Si₃N₂H₃Cl₁₁ [P1] by r²SCAN+D4 -> calculated E_gap 3.79 eV